Simulation summary

ScAl4As3Se3 (space group Pmm2) by DFT-r2SCAN → formation energy -0.85 eV/atom
WCoGe (space group P-62m, #189), (10-10) surface plane, 5.2 Å film by r2SCAN+rVV10 (remark: doubtful: it includes the strain energy of another functional's geometry) → surface energy 2.69 J/m2
Sr<sub>2</sub>Ca<sub>2</sub>Mg (space group I4/mmm, #139), (100) surface plane, 6.2 Å film by DFT-HSE06 → calculated band gap 0.00 eV
K<sub>2</sub>TiO<sub>3</sub> (potassium metatitanate) (space group Cmcm, #63), Zr<sub>Ti</sub> center, 1 in 6 by B3LYP → calculated widest gap near the Fermi level 5.539 eV, calculated gap between filled and empty levels 5.539 eV
orthorhombic BeSiN2 (space group Pna21), Ag substituting for Si, 1 in 8 by TASK → net spin moment of the cell 3 μB, largest spin moment on one atom 0.647 μB
Nb<sub>2</sub>Ir<sub>6</sub>Al<sub>3</sub>Si (space group I4mm, #107) by MACE-MPA-0 (machine-learned potential) → formation energy -0.78 eV/atom
RhCo (space group P4mm) by DFT-HSE06 (remark: doubtful: it includes the strain energy of another functional's geometry) → formation energy -0.11 eV/atom
Pt<sub>3</sub>Sb<sub>2</sub> (space group Ibam, #72), (110) surface plane, 11.1 Å film by DFT-HSE06 → density of states within about 0.2 eV of the Fermi level 0.319 states/eV per atom